Relaxed structures from a DFT study of these cases:
- an O vacancy with added 2 H near the interface of amorphous Al2O3 on amorphous SiO2
- an O vacancy near the interface of amorphous Al2O3 on amorphous SiO2

They can include metastable forms and reference structures, such as a clean host or a free molecule. Learned potentials proposed many of the starting structures, and made any amorphous part.

A periodic cell (Al52H2O147Si35, charge +2), relaxed in HSE06:
236
Lattice="11 0 0 0 11 0 0 0 24.3453" pbc="T T T"
Al 2.499 2.857 0.039
Al 5.393 1.063 0.064
O 0.944 2.053 0.222
Si 7.058 7.539 0.198
O 3.855 8.955 0.222
O 4.142 2.241 0.413
Si 8.816 5.279 0.395
O 3.098 6.072 0.396
Al 5.901 4.891 0.544
O 2.236 10.746 0.734
Al 10.53 2.96 0.794
Al 0.529 0.467 0.946
O 7.565 4.449 1.103
O 5.979 6.634 1.075
O 9.737 1.438 1.212
Al 9.853 7.784 1.195
O 8.095 8.381 1.19
Al 3.723 10.206 1.546
O 1.76 8.217 1.552
O 5.114 0.284 1.697
O 2.544 3.488 1.734
O 9.423 6.1 1.705
Al 2.348 6.556 1.861
O 5.366 4.143 2.045
Al 4.137 2.934 2.111
Al 8.5 1.305 2.436
O 10.864 3.646 2.39
O 10.505 8.517 2.608
Al 5.359 6.952 2.747
Al 7.423 9.171 2.744
O 7.485 10.914 2.711
O 0.512 10.976 2.698
O 1.151 5.655 2.812
O 5.801 8.6 2.829
Al 7.046 4.204 2.894
Al 1.202 9.301 2.891
Al 10.278 5.232 3.009
O 7.079 2.335 3.056
Al 1.52 3.841 3.099
O 3.022 9.926 3.136
Al 5.896 0.906 3.211
O 3.65 6.641 3.209
O 4.332 2.003 3.603
O 8.695 4.331 3.69
O 6.356 5.787 3.689
O 9.483 1.578 3.886
Al 0.161 1.09 4.011
O 1.419 2.28 4.107
O 8.387 8.535 4.055
O 2.834 4.179 4.307
Al 10.158 8.036 4.335
O 10.172 6.259 4.449
O 0.905 8.718 4.572
Al 3.799 10.373 4.623
O 5.501 10.906 4.658
Al 3.221 5.792 4.754
Al 3.056 2.429 4.948
Al 8.841 2.875 4.93
Al 6.297 6.09 5.435
O 2.833 0.573 5.503
Al 9.095 5.269 5.539
O 10.958 0.268 5.619
O 3.509 8.884 5.569
O 10.232 3.73 5.659
Al 7.874 8.362 5.74
O 4.643 5.502 5.819
O 7.649 4.006 5.862
O 7.93 6.543 5.877
O 6.024 7.823 5.946
Al 1.87 8.35 5.95
O 2.107 6.587 6.057
O 9.797 8.294 6.149
Al 6.348 0.135 6.246
O 7.908 10.175 6.152
Al 9.338 0.185 6.421
O 8.559 1.75 6.358
Al 1.481 0.16 6.537
O 3.315 3.056 6.655
O 6 1.686 6.848
Al 4.694 8.561 6.798
Al 7.223 2.832 7.144
O 5.573 9.971 7.241
Al 4.243 4.462 7.281
O 9.782 5.523 7.304
O 1.599 9.545 7.333
Al 10.568 3.943 7.36
Al 9.992 7.244 7.532
O 1.251 4.205 7.717
Al 1.804 5.878 7.74
O 1.347 1.379 7.771
O 5.939 4.314 7.757
H 6.513 5.107 7.944
O 9.874 10.929 8.129
Al 2.389 2.833 8.289
O 3.453 5.755 8.289
H 7.449 5.943 8.281
O 0.584 7.061 8.351
O 3.927 8.706 8.423
O 10.01 2.763 8.598
O 8.833 8.13 8.588
Al 10.92 1.269 8.795
O 7.431 3.024 8.986
Al 2.41 9.378 8.995
Al 5.598 9.613 8.966
O 3.958 3.489 9.052
Al 8.846 9.833 9.132
O 7.236 10.459 9.231
Al 7.558 7.124 9.295
Al 5.744 3.602 9.553
O 4.954 0.081 9.693
O 6.108 8.019 9.683
O 1.615 2.597 9.96
Al 8.847 2.93 10.022
O 2.428 10.798 10.043
Al 3.588 5.171 10.145
O 1.647 5.374 10.164
Al 0.699 6.858 10.178
O 5.491 5.164 10.342
O 1.879 8.197 10.287
Al 6.566 0.671 10.391
O 10.985 0.709 10.463
O 8.463 1.272 10.725
O 9.332 9.803 10.797
O 5.914 2.36 10.921
O 7.735 6.596 10.949
Al 1.693 1.161 11.038
O 10.084 3.833 10.989
O 10.251 7.103 11.021
O 3.921 6.758 11.086
Al 4.036 10.727 11.145
Al 5.768 6.846 11.167
Si 9.648 0.256 11.323
Al 1.252 3.89 11.272
O 3.155 4.017 11.64
Si 2.898 7.905 11.606
O 7.827 3.688 11.856
O 3.697 9.218 11.897
O 5.852 10.89 11.858
Si 8.979 6.955 11.987
O 3.173 0.928 12.124
O 0.918 2.19 12.381
Si 6.469 2.941 12.386
Si 9.342 4.162 12.431
O 0.784 4.862 12.665
O 1.896 7.281 12.685
O 6.015 7.639 12.71
O 9.961 0.544 12.857
O 9.156 5.651 12.931
O 5.384 3.937 13.045
O 8.554 8.128 12.994
Si 3.741 3.996 13.173
O 6.87 1.687 13.334
Si 6.166 0.201 13.424
Si 10.729 1.866 13.473
O 9.716 3.111 13.561
Si 1.61 5.909 13.552
Si 7.082 8.314 13.708
Si 3.356 1.083 13.769
O 3.088 5.273 13.924
O 3.326 2.672 14.017
O 6.974 9.946 13.971
O 4.763 0.42 14.178
O 2.223 0.23 14.496
O 0.704 6.352 14.777
O 0.116 1.563 14.982
O 7.017 7.651 15.171
Si 1.141 0.523 15.674
O 0.413 10.184 16.114
Si 0.017 6.416 16.225
O 9.839 5.318 16.42
O 10.38 7.88 16.477
Si 6.885 7.752 16.783
O 1.876 1.219 16.891
O 5.424 7.24 17.24
O 7.161 9.328 17.18
O 1.192 6.154 17.274
Si 10.756 9.241 17.253
O 7.819 6.618 17.456
O 8.131 1.116 17.556
Si 8.848 5.411 17.714
O 1.768 3.634 17.772
O 8.186 3.917 17.931
O 3.232 8.26 17.933
O 9.503 9.959 17.939
Si 7.997 10.499 17.977
Si 1.946 2.11 18.218
Si 1.92 5.154 18.288
O 3.469 5.619 18.279
Si 4.251 7.051 18.308
O 0.752 8.954 18.471
Si 8.054 2.423 18.582
O 3.393 1.894 18.904
O 9.745 5.958 18.955
Si 2.246 8.925 19.02
O 0.85 1.556 19.3
O 6.644 2.162 19.365
O 2.72 10.412 19.355
O 7.314 10.591 19.446
O 1.147 5.208 19.718
O 9.183 2.334 19.767
O 4.736 7.196 19.863
Si 3.433 0.696 19.994
Si 6.463 0.76 20.179
Si 10.68 5.663 20.242
O 4.932 0.337 20.322
O 2.332 7.999 20.339
Si 0.917 1.28 20.91
O 9.798 4.592 21.049
Si 3.683 7.493 21.071
Si 9.64 3.025 21.168
O 2.508 1.17 21.269
O 10.911 6.797 21.34
O 0.21 10.954 21.512
O 0.097 2.47 21.614
O 6.932 0.878 21.694
O 4.296 8.711 21.939
O 3.39 6.25 22.028
O 8.566 2.757 22.347
O 9.867 8.906 22.264
Si 10.975 7.751 22.607
Si 10.279 10.383 22.703
Si 7.876 1.397 22.858
O 1.456 8.337 22.883
O 9.02 0.289 23.063
O 2.507 4.049 23.186
Si 3.478 5.319 23.338
Si 4.873 9.275 23.296
O 4.976 10.85 23.305
O 5.029 4.824 23.466
O 6.308 8.548 23.595
O 7.947 6.358 23.85
O 10.496 7.199 24.064
O 7.015 1.627 24.211
O 9.87 4.246 24.205
O 0.042 10.192 24.171
Al 1.93 9.118 24.32

A periodic cell (Al52H2O147Si35, charge +1, net moment 1 μB), relaxed in HSE06:
236
Lattice="11 0 0 0 11 0 0 0 24.3453" pbc="T T T"
Al 2.367 8.433 0.016
Al 5.356 1.022 0.1
Al 2.482 2.904 0.114
O 2.877 6.341 0.195
Si 7.112 7.424 0.26
O 4.163 8.739 0.338
O 1.015 1.97 0.368
O 4.051 2.149 0.492
Si 8.889 5.171 0.457
Al 5.997 4.824 0.593
O 2.335 10.319 0.577
Al 0.825 0.235 0.742
Al 10.502 2.831 0.878
O 9.462 1.536 1.234
O 7.641 4.371 1.186
O 6.049 6.556 1.188
Al 9.85 7.762 1.202
O 8.093 8.319 1.242
Al 3.801 10.069 1.558
O 5.143 0.207 1.715
O 9.541 6.057 1.695
O 1.853 8.016 1.664
O 2.608 3.677 1.75
Al 2.375 6.345 1.917
O 5.42 4.083 2.06
Al 4.147 2.939 2.159
O 10.894 3.58 2.436
O 0.613 10.882 2.504
Al 8.495 1.296 2.6
O 10.523 8.522 2.574
Al 7.436 9.108 2.809
Al 1.262 9.207 2.841
O 7.499 10.853 2.8
Al 5.42 6.789 2.915
Al 7.102 4.123 3.019
O 1.194 5.567 2.967
O 5.851 8.454 3
O 7.065 2.281 3.129
Al 10.288 5.163 3.061
O 3.068 9.898 3.143
Al 5.91 0.869 3.245
Al 1.514 3.722 3.17
O 3.671 6.474 3.171
O 4.36 1.972 3.613
O 8.722 4.414 3.74
Al 0.286 0.871 3.912
O 6.28 5.578 3.922
O 9.595 1.418 4.002
O 1.538 2.076 4.003
O 8.431 8.405 4.068
Al 10.217 7.978 4.29
O 2.794 4.082 4.38
O 10.214 6.245 4.462
O 0.984 8.546 4.471
Al 3 5.769 4.737
Al 3.856 10.306 4.651
O 5.541 10.85 4.675
Al 3.108 2.365 4.979
Al 9.379 2.414 5.447
Al 9.125 5.146 5.437
O 0.242 10.87 5.424
O 2.989 0.555 5.572
O 10.663 3.599 5.589
O 3.524 8.826 5.586
Al 6.158 5.908 5.744
Al 7.767 8.171 5.7
O 4.333 5.737 5.846
O 7.92 6.382 5.885
Al 1.855 8.344 5.937
O 8.28 3.618 6.12
O 1.926 6.591 6.098
O 6.03 7.721 6.106
O 7.941 9.973 6.113
Al 6.484 0.002 6.223
O 9.917 8.415 6.157
Al 9.673 10.39 6.393
Al 1.595 0.154 6.537
O 9.533 1.188 6.698
O 6.545 1.607 6.71
O 3.381 3.018 6.688
Al 4.675 8.512 6.862
O 6.01 4.539 6.996
O 9.963 5.558 7.1
Al 7.032 3.144 7.199
O 5.546 9.977 7.236
Al 10.708 3.992 7.294
Al 4.266 4.547 7.267
O 1.648 9.531 7.323
Al 10.012 7.243 7.514
O 1.246 1.412 7.702
O 1.35 4.257 7.779
Al 1.807 5.946 7.797
O 10.028 10.39 8.176
Al 10.525 1.174 8.286
Al 2.405 2.838 8.256
O 3.468 5.848 8.347
O 0.556 7.098 8.428
O 9.978 2.893 8.521
O 3.919 8.752 8.481
O 8.752 7.975 8.571
O 7.252 3.273 9.012
O 4.161 3.592 8.969
H 8.712 5.291 8.981
Al 2.371 9.391 8.996
Al 5.594 9.659 8.976
Al 7.389 6.977 9.209
Al 8.803 9.645 9.209
O 7.244 10.441 9.258
H 9.18 5.288 9.581
O 4.97 0.168 9.69
O 6.081 8.08 9.73
Al 5.706 3.679 9.839
Al 8.83 3.044 9.857
O 1.83 2.727 9.958
O 2.403 10.849 9.981
O 10.865 0.916 10.172
Al 3.608 5.355 10.164
O 1.679 5.467 10.209
Al 0.679 6.923 10.232
O 1.85 8.269 10.342
Al 6.58 0.693 10.418
O 5.489 5.298 10.428
O 8.373 1.408 10.587
Al 1.583 1.23 10.845
O 9.301 9.913 10.84
O 9.851 3.904 11.007
O 7.691 6.71 10.974
Si 9.627 0.425 11.141
O 5.887 2.403 11.089
O 3.922 6.892 11.139
O 10.232 7.224 11.055
Al 3.983 10.822 11.106
Al 5.777 6.991 11.235
Al 1.415 3.947 11.294
O 3.243 4.139 11.681
Si 2.877 8.014 11.657
O 3.659 9.341 11.927
O 5.851 10.919 11.875
Si 8.945 7.058 11.996
O 3.075 1.001 12.057
O 0.875 2.294 12.243
O 7.642 3.863 12.157
Si 9.201 4.252 12.466
Si 6.405 2.956 12.589
O 0.835 4.931 12.635
O 9.923 0.724 12.678
O 1.911 7.374 12.76
O 5.975 7.7 12.816
O 9.178 5.765 12.941
O 8.517 8.226 13.019
O 5.295 3.896 13.279
Si 3.674 4.038 13.265
Si 10.702 1.987 13.363
Si 6.096 0.22 13.453
O 6.855 1.674 13.461
O 9.737 3.247 13.577
Si 1.589 5.98 13.572
Si 3.237 1.111 13.697
Si 7.069 8.377 13.775
O 3.128 2.693 14.003
O 3.037 5.321 14.017
O 4.659 0.491 14.124
O 6.88 9.987 14.071
O 2.143 0.206 14.437
O 0.635 6.412 14.769
O 0.07 1.585 14.858
O 7.081 7.717 15.243
Si 1.075 0.573 15.604
Si 10.959 6.507 16.215
O 0.337 10.285 16.17
O 9.779 5.419 16.43
O 10.317 7.971 16.463
O 1.83 1.334 16.777
Si 6.87 7.833 16.84
O 5.389 7.3 17.21
O 1.138 6.26 17.27
Si 10.696 9.306 17.284
O 7.106 9.406 17.284
O 8.142 1.181 17.575
O 7.779 6.71 17.559
O 1.703 3.734 17.683
Si 8.821 5.501 17.746
O 8.167 4.002 17.924
O 3.19 8.298 17.91
O 9.457 9.999 18.023
Si 1.866 2.205 18.116
Si 7.966 10.585 18.054
Si 1.866 5.23 18.254
O 3.424 5.675 18.257
Si 4.219 7.099 18.274
O 0.698 8.939 18.478
Si 7.995 2.511 18.562
O 3.296 1.982 18.837
O 9.74 6.032 18.974
Si 2.204 8.968 18.992
O 0.745 1.667 19.179
O 6.511 2.273 19.199
O 2.626 10.488 19.216
O 7.283 10.761 19.524
O 1.119 5.243 19.699
O 9.047 2.432 19.816
O 4.732 7.248 19.823
Si 3.325 0.757 19.896
Si 6.327 0.94 20.12
O 4.829 0.383 20.204
Si 10.669 5.727 20.264
O 2.361 8.104 20.35
Si 0.791 1.357 20.787
Si 3.693 7.508 21.046
O 9.742 4.687 21.069
O 2.375 1.179 21.164
Si 9.588 3.117 21.194
O 10.954 0.084 21.297
O 10.972 6.839 21.36
O 0.082 2.588 21.542
O 6.626 1.338 21.628
O 3.397 6.195 21.922
O 4.322 8.622 22.033
O 9.882 8.954 22.143
O 8.585 2.814 22.418
Si 10.077 10.494 22.54
Si 10.986 7.854 22.597
O 8.649 0.211 22.726
Si 7.709 1.512 22.791
O 1.486 8.361 22.913
O 2.494 4.074 23.239
Si 3.435 5.366 23.302
Si 5.048 9.161 23.333
O 5.111 10.731 23.36
O 6.456 8.379 23.528
O 4.962 4.91 23.612
O 7.986 6.231 23.914
O 10.476 7.313 24.038
O 10.789 10.5 23.974
O 6.879 1.751 24.155
O 9.981 4.183 24.256

A periodic cell (Al52H2O147Si35, charge +1, net moment 1 μB), relaxed in HSE06:
236
Lattice="11 0 0 0 11 0 0 0 24.3453" pbc="T T T"
Al 2.351 8.433 0.025
Al 5.35 1.022 0.103
Al 2.471 2.897 0.121
O 2.867 6.335 0.205
Si 7.101 7.418 0.271
O 4.147 8.741 0.347
O 1.003 1.966 0.378
O 4.042 2.145 0.5
Si 8.881 5.167 0.471
Al 5.987 4.816 0.601
O 2.314 10.319 0.586
Al 0.803 0.234 0.758
Al 10.492 2.828 0.891
O 7.632 4.367 1.2
O 6.037 6.548 1.195
Al 9.84 7.756 1.213
O 9.46 1.528 1.252
O 8.082 8.311 1.254
Al 3.784 10.074 1.56
O 5.135 0.199 1.714
O 9.535 6.051 1.71
O 1.831 8.008 1.669
O 2.595 3.669 1.758
Al 2.362 6.341 1.925
O 5.408 4.082 2.071
Al 4.137 2.936 2.168
O 10.884 3.579 2.449
O 0.596 10.879 2.52
Al 8.485 1.288 2.614
O 10.509 8.515 2.589
Al 7.426 9.096 2.824
Al 1.247 9.202 2.849
O 7.494 10.841 2.812
Al 5.41 6.771 2.923
Al 7.094 4.113 3.03
O 1.189 5.563 2.991
O 5.848 8.431 3.022
O 7.051 2.272 3.122
Al 10.273 5.157 3.084
O 3.049 9.885 3.143
Al 5.897 0.859 3.247
Al 1.505 3.715 3.18
O 3.66 6.466 3.174
O 4.346 1.957 3.616
O 8.71 4.406 3.759
Al 0.266 0.87 3.928
O 6.274 5.568 3.936
O 9.577 1.422 4.022
O 1.516 2.075 4.025
O 8.42 8.386 4.081
Al 10.209 7.969 4.304
O 2.791 4.068 4.383
O 10.205 6.235 4.49
O 0.976 8.544 4.482
O 5.52 10.797 4.641
Al 2.982 5.758 4.734
Al 3.834 10.285 4.65
Al 3.101 2.352 4.987
O 0.225 10.869 5.438
Al 9.344 2.418 5.47
Al 9.121 5.129 5.469
O 2.976 0.539 5.574
O 10.615 3.625 5.62
O 3.523 8.805 5.593
Al 7.761 8.153 5.715
O 4.327 5.711 5.834
Al 6.148 5.89 5.755
O 7.91 6.367 5.909
Al 1.85 8.335 5.945
O 8.243 3.621 6.143
O 1.916 6.582 6.103
O 7.934 9.957 6.115
O 6.031 7.692 6.182
O 9.911 8.411 6.167
Al 6.469 10.976 6.172
Al 9.661 10.397 6.399
Al 1.582 0.151 6.548
O 6.5 1.614 6.513
O 9.504 1.188 6.715
O 3.373 3.007 6.694
Al 4.666 8.516 6.881
O 5.996 4.547 7.049
Al 6.97 3.091 7.168
O 9.931 5.561 7.168
O 5.537 9.989 7.223
Al 10.682 3.999 7.335
Al 4.241 4.548 7.264
O 1.657 9.527 7.33
Al 10.029 7.25 7.524
O 1.23 1.416 7.703
O 1.34 4.26 7.778
Al 1.8 5.947 7.809
O 10.042 10.392 8.176
Al 10.51 1.186 8.307
Al 2.381 2.837 8.261
O 3.468 5.867 8.335
O 0.565 7.118 8.434
O 9.959 2.891 8.535
O 3.936 8.769 8.506
O 8.774 7.991 8.584
H 7.792 5.497 8.673
O 7.121 3.023 8.973
O 4.099 3.607 8.979
Al 2.38 9.403 9.005
Al 5.612 9.676 8.966
H 8.392 4.967 9.233
Al 8.818 9.674 9.213
O 7.256 10.456 9.234
Al 7.491 7.021 9.304
O 4.992 0.199 9.663
O 6.113 8.044 9.672
Al 5.661 3.638 9.815
Al 8.786 3.159 9.852
O 1.807 2.73 9.963
O 2.421 10.866 9.975
Al 3.605 5.339 10.145
O 10.879 0.902 10.183
O 1.678 5.475 10.195
Al 0.684 6.931 10.239
O 1.862 8.274 10.345
Al 6.609 0.756 10.372
O 5.519 5.291 10.365
O 8.391 1.448 10.591
Al 1.588 1.232 10.855
O 9.281 9.938 10.851
O 9.969 3.915 10.999
O 7.713 6.717 11.021
Si 9.623 0.453 11.148
O 5.85 2.42 11.11
O 3.939 6.878 11.123
O 10.246 7.244 11.077
Al 4.015 10.848 11.087
Al 5.779 6.975 11.223
Al 1.37 3.954 11.283
Si 2.908 8.02 11.642
O 3.248 4.152 11.662
O 5.893 10.952 11.839
O 3.714 9.341 11.873
O 7.713 3.833 12.042
Si 8.977 7.058 12.037
O 3.091 1.002 12.051
O 0.895 2.289 12.267
Si 9.266 4.249 12.435
Si 6.441 2.993 12.559
O 0.857 4.956 12.642
O 9.93 0.724 12.69
O 1.954 7.395 12.764
O 5.99 7.727 12.785
O 9.193 5.748 12.954
O 8.54 8.219 13.056
O 5.354 3.977 13.233
Si 3.72 4.066 13.234
Si 6.131 0.251 13.418
Si 10.713 1.982 13.374
O 6.871 1.717 13.452
O 9.747 3.245 13.573
Si 1.626 5.997 13.573
Si 3.274 1.129 13.686
Si 7.072 8.399 13.765
O 3.211 2.715 13.983
O 3.077 5.338 14.002
O 6.913 10.015 14.039
O 4.691 0.488 14.096
O 2.177 0.244 14.444
O 0.676 6.428 14.774
O 0.077 1.584 14.872
O 7.04 7.742 15.234
Si 1.1 0.584 15.61
Si 10.981 6.515 16.213
O 0.379 10.281 16.166
O 9.801 5.425 16.423
O 10.332 7.978 16.455
O 1.84 1.346 16.79
Si 6.868 7.844 16.835
O 5.397 7.304 17.232
O 1.15 6.269 17.279
Si 10.713 9.313 17.275
O 7.114 9.415 17.28
O 7.793 6.717 17.528
O 8.146 1.192 17.565
O 1.704 3.741 17.699
Si 8.832 5.508 17.731
O 8.175 4.011 17.914
O 3.195 8.303 17.924
O 9.47 10.017 17.998
Si 7.976 10.596 18.043
Si 1.869 2.212 18.132
Si 1.869 5.238 18.266
O 3.429 5.679 18.272
Si 4.223 7.103 18.291
O 0.699 8.942 18.483
Si 7.999 2.52 18.555
O 3.298 1.989 18.853
O 9.739 6.039 18.969
Si 2.203 8.97 19.002
O 0.749 1.667 19.191
O 6.515 2.28 19.192
O 2.622 10.49 19.232
O 7.295 10.771 19.516
O 1.117 5.255 19.708
O 9.048 2.438 19.811
O 4.73 7.25 19.841
Si 3.328 0.759 19.906
Si 6.332 0.944 20.112
O 4.835 0.38 20.195
Si 10.663 5.735 20.264
O 2.354 8.102 20.358
Si 0.795 1.359 20.8
O 9.738 4.69 21.064
Si 3.684 7.505 21.058
O 2.38 1.183 21.177
Si 9.586 3.121 21.191
O 10.96 0.085 21.316
O 10.956 6.846 21.364
O 0.078 2.59 21.547
O 6.623 1.34 21.622
O 3.387 6.192 21.932
O 4.308 8.62 22.047
O 9.869 8.958 22.15
O 8.578 2.821 22.412
Si 10.07 10.496 22.55
Si 10.97 7.854 22.605
O 8.646 0.221 22.729
Si 7.702 1.519 22.787
O 1.471 8.358 22.921
O 2.484 4.068 23.247
Si 3.425 5.361 23.311
Si 5.037 9.159 23.344
O 5.104 10.73 23.364
O 6.443 8.375 23.541
O 4.951 4.903 23.62
O 7.977 6.225 23.927
O 10.459 7.311 24.045
O 10.771 10.492 23.991
O 6.869 1.758 24.15
O 9.969 4.178 24.268

A periodic cell (Al52H2O147Si35), relaxed in HSE06:
236
Lattice="11 0 0 0 11 0 0 0 24.3453" pbc="T T T"
Al 2.09 8.9 0.008
Al 5.384 1.039 0.097
Al 2.448 2.827 0.101
O 0.903 2.003 0.285
Si 7.026 7.432 0.307
O 3.925 8.911 0.281
O 3.001 6.071 0.351
O 4.06 2.138 0.472
Si 8.795 5.187 0.475
Al 5.91 4.817 0.623
O 2.162 10.585 0.679
Al 0.468 0.379 0.921
Al 10.475 2.882 0.89
O 7.562 4.381 1.206
O 5.966 6.544 1.211
Al 9.817 7.741 1.206
O 9.666 1.392 1.319
O 8.059 8.309 1.252
O 1.767 8.1 1.566
Al 3.685 10.221 1.561
O 5.13 0.222 1.71
O 9.471 6.045 1.712
O 2.516 3.478 1.779
Al 2.33 6.436 1.9
O 5.337 4.073 2.084
Al 4.103 2.887 2.167
O 10.816 3.572 2.468
Al 8.521 1.254 2.635
O 10.491 8.477 2.592
O 0.495 10.885 2.652
Al 7.427 9.075 2.841
O 7.51 10.823 2.806
O 1.141 5.567 2.881
Al 1.199 9.222 2.866
O 7.061 2.262 2.993
Al 7.043 4.111 3.032
Al 5.354 6.776 2.951
O 5.853 8.414 3.017
Al 10.211 5.15 3.09
O 2.998 9.913 3.137
Al 1.466 3.735 3.178
O 3.592 6.55 3.211
Al 5.909 0.866 3.254
O 4.342 1.953 3.641
O 8.643 4.392 3.789
O 6.21 5.549 3.938
Al 0.218 0.906 4.053
O 9.516 1.415 4.096
O 1.473 2.107 4.078
O 8.426 8.356 4.083
Al 10.209 7.934 4.325
O 2.754 4.106 4.379
O 10.207 6.195 4.503
O 0.968 8.535 4.483
Al 3.802 10.29 4.646
O 5.498 10.734 4.579
Al 2.978 5.79 4.761
Al 3.064 2.375 5
Al 9.116 5.083 5.515
O 0.226 10.866 5.516
O 2.964 0.548 5.579
Al 9.165 2.356 5.579
O 10.513 3.566 5.632
O 3.512 8.808 5.583
Al 7.773 8.106 5.719
Al 6.142 5.862 5.779
O 6.877 1.581 5.938
O 4.318 5.739 5.854
O 7.898 6.332 5.856
Al 1.839 8.343 5.96
Al 6.535 10.917 6.048
O 1.894 6.588 6.096
O 7.976 9.898 6.115
O 6.038 7.695 6.173
O 9.94 8.378 6.181
O 8.242 3.658 6.336
Al 9.685 10.366 6.475
Al 1.6 0.16 6.602
O 3.363 3 6.703
O 9.506 1.157 6.817
Al 4.687 8.552 6.858
Al 6.847 2.912 7.045
O 5.922 4.406 6.975
O 9.95 5.569 7.19
O 5.546 10.056 7.163
Al 10.664 3.982 7.331
Al 4.194 4.562 7.277
O 1.685 9.528 7.349
Al 10.032 7.253 7.568
O 1.241 1.423 7.747
O 1.334 4.26 7.755
Al 1.779 5.952 7.809
H 7.27 5.882 8.219
O 10.087 10.362 8.24
Al 2.376 2.858 8.305
O 3.446 5.913 8.316
Al 10.522 1.183 8.373
O 0.581 7.138 8.443
O 3.983 8.794 8.483
O 10.023 2.919 8.604
O 8.796 8.014 8.614
O 6.538 2.37 8.69
Al 5.651 9.715 8.938
O 4.041 3.685 9.007
Al 2.431 9.42 9.019
O 7.274 10.537 9.128
Al 8.797 9.691 9.245
Al 7.481 6.999 9.252
O 4.944 0.221 9.558
Al 5.762 3.677 9.677
H 7.801 4.23 9.653
O 6.17 8.114 9.696
Al 6.567 1.009 10.044
O 1.784 2.745 10
Al 8.984 3.232 9.999
O 2.417 10.882 9.98
Al 3.627 5.316 10.125
O 10.88 0.91 10.238
O 1.678 5.482 10.2
Al 0.72 6.959 10.24
O 5.527 5.32 10.292
O 1.907 8.287 10.348
O 8.424 1.555 10.513
Al 1.603 1.235 10.884
O 9.2 10.007 10.89
O 7.762 6.68 10.982
O 5.964 2.596 11.082
O 10.143 3.97 11.136
O 3.961 6.878 11.102
O 10.284 7.3 11.068
Al 4.086 10.895 11.054
Si 9.568 0.517 11.157
Al 5.8 6.978 11.167
Al 1.354 3.984 11.308
Si 2.972 8.044 11.63
O 5.904 0.107 11.695
O 3.257 4.175 11.675
O 3.783 9.369 11.824
O 3.125 1.029 12.027
Si 9.001 7.082 12.003
O 0.93 2.252 12.336
O 7.866 3.88 12.254
Si 6.521 3.072 12.556
Si 9.406 4.319 12.576
O 9.817 0.845 12.7
O 0.925 4.997 12.691
O 5.997 7.707 12.742
O 2.037 7.446 12.79
O 9.306 5.844 12.998
O 8.537 8.243 13.013
O 5.409 4.039 13.232
Si 3.779 4.098 13.224
Si 6.158 0.305 13.283
O 6.89 1.758 13.428
Si 10.732 1.982 13.423
Si 1.717 6.044 13.589
Si 3.326 1.161 13.654
O 9.927 3.338 13.722
Si 7.064 8.426 13.696
O 6.911 10.043 13.902
O 4.734 0.491 14.024
O 3.278 2.741 13.982
O 3.155 5.37 14.021
O 2.246 0.273 14.444
O 0.77 6.477 14.799
O 0.049 1.45 14.895
O 7.005 7.795 15.188
Si 1.154 0.532 15.604
Si 0.036 6.496 16.211
O 0.527 10.177 16.163
O 9.863 5.39 16.398
O 10.356 7.939 16.488
O 1.83 1.321 16.808
Si 6.889 7.84 16.79
O 1.187 6.234 17.295
O 5.437 7.306 17.273
Si 10.774 9.28 17.272
O 7.17 9.4 17.255
O 7.83 6.693 17.436
O 8.164 1.188 17.526
Si 8.864 5.49 17.681
O 1.728 3.7 17.755
O 8.196 3.998 17.882
O 9.536 10.048 17.938
O 3.223 8.277 17.961
Si 8.027 10.589 17.997
Si 1.889 2.163 18.157
Si 1.906 5.209 18.283
O 3.467 5.648 18.279
Si 4.257 7.078 18.322
Si 8.032 2.507 18.524
O 0.715 8.91 18.519
O 3.332 1.926 18.847
O 9.749 6.022 18.939
Si 2.219 8.921 19.042
O 0.796 1.598 19.239
O 6.566 2.258 19.202
O 2.643 10.433 19.317
O 7.361 10.746 19.478
O 1.14 5.254 19.718
O 9.104 2.42 19.761
Si 3.375 0.72 19.925
O 4.74 7.197 19.882
Si 6.389 0.9 20.091
O 4.891 0.343 20.167
Si 10.673 5.725 20.236
O 2.35 8.017 20.374
Si 0.861 1.328 20.855
O 9.765 4.667 21.033
Si 3.689 7.467 21.099
O 2.456 1.186 21.205
Si 9.614 3.098 21.152
O 10.926 6.844 21.338
O 0.091 0.045 21.455
O 0.091 2.56 21.545
O 6.693 1.232 21.612
O 3.397 6.196 22.023
O 4.296 8.662 22.003
O 9.834 8.947 22.154
O 8.571 2.821 22.348
Si 10.929 7.825 22.595
Si 10.123 10.45 22.623
O 8.759 0.266 22.804
Si 7.745 1.508 22.776
O 1.419 8.387 22.892
O 2.528 3.978 23.203
Si 4.936 9.213 23.342
O 5.083 10.781 23.33
Si 3.468 5.273 23.355
O 5.021 4.811 23.542
O 6.315 8.407 23.633
O 7.911 6.259 23.933
O 10.429 7.269 24.031
O 6.931 1.731 24.147
O 10.774 10.317 24.1
O 9.854 4.167 24.263
